a mean-field microkinetic model on RPBE//rev-vdW-DF2 (worse than guessing on published processes) gives thermal ALD of Ru on Ru(0001) from RuO4, then chd (doses: 10 Pa for 2 s then 100 Pa for 10 s, with 5 s purges, chd: 1,3-cyclohexadiene) (remark: this model missed its lab check; no growth of Ru, with solid RuO2 favoured; that may be false, as this functional puts deposition too far uphill) a net Ru GPC at 200 °C of 0.00 atoms/nm² and a net Ru GPC at 300 °C of 0.00 atoms/nm².